Task: estimate the r²SCAN+rVV10 result for the band of the antisymmetric Si-C stretch of CH3 bonded to Si (mixed with the rock of CH3 bonded to Si; 2 modes per cell) at the reacting site after the step N-H* + SiMe3(NMe2) → N-SiMe3* + HNMe2 on aminated monoclinic HfO2(001), with 3.8 bridging NH2 and 3.8 bridging OH per nm² (1.1 nm² cell) (remark: not checked against measurements; the product may have lower forms).
Answer: infrared intensity (per cell, field normal to the surface) 0.1 km/mol

Task: estimate the DFT-PBEsol result for the band of the bend of OH bonded to Si and Ta (mixed with the Si-O stretch of OH bonded to Si and Ta; motion of the slab's own bonds; one mode per cell) at the reacting site before the step Ta-O-H* + HfCl4 → Ta-O-HfCl3* + HCl (earlier: TaCl5 binds at O-H and loses Cl as HCl, then H2O replaces the grafted group's Cl with OH, releasing HCl (four times)) on α-cristobalite SiO₂(101) slab bearing 4.9 single silanols (≡Si-OH) per square nanometer of surface (1.6 nm² cell) (remark: not checked against measurements).
Answer: infrared intensity (per cell, field normal to the surface) 0.1 km/mol

Q: What does DFT-PBEsol give for the band of the antisymmetric N-H stretch of NH2 bonded to Si (one mode per cell) at the reacting site after the step N-H* + Hf(NEtMe)4 → N-Hf(NEtMe)3* + HNEtMe on β-Si3N4(0001) with 6.0 NH2 and 6.0 NH per nm² (1.5 nm² cell) (remark: not checked against measurements; the product may have lower forms)?
A: The infrared intensity (per cell, field normal to the surface) is 0.3 km/mol.

Q: What does DFT-PBEsol give for the band of the umbrella of GeH3 bonded to Si (one mode per cell) at the reacting site after the step GeH4(g) → GeH3* + H* (at the two atoms of one dimer (bare Si and bare Sn)) on clean, 2×1-reconstructed (001) face of silicon (2.4 nm² cell) (remark: not checked against measurements; the product may have lower forms)?
A: The infrared intensity (per cell, field normal to the surface) is 61 km/mol.

Q: What does rev-vdW-DF2 give for the band of the symmetric Ga-O stretch of OH bonded to Ga and W (mixed with the bend of OH bonded to Ga and W; one mode per cell) at the reacting site after the step O-WF5* + H2O → O-WF4(OH)* + HF (earlier: WF6 binds at O-H and loses F as HF) on OH-terminated amorphous InGaZnO₄ (6.9 OH nm⁻²) (1.2 nm² cell) (remark: not checked against measurements; one small patch, and a learned potential made the glass; the product may have lower forms)?
A: The infrared intensity (per cell, field normal to the surface) is 5.0 km/mol.

Task: estimate the DFT-PBEsol result for the band of the N-C stretch of CH3 bonded to N (mixed with the C-C stretch of CH3 bonded to C; the lower in wavenumber of 2 such; one mode per cell) at the reacting site after the step O-H* + Hf(NEtMe)4 → O-Hf(NEtMe)3* + HNEtMe on Ge(100)-(2×1) surface made up of H–Ge–Ge–OH dimers with all OH groups on one side of the row (1.3 nm² cell) (remark: not checked against measurements; the product may have lower forms).
Answer: infrared intensity (per cell, field normal to the surface) 1.5 km/mol